Computed values

- In6GaP7 (space group R3m), on the lattice of In6GaAs7: DFT-PBEsol calculated band-gap energy 0.0 eV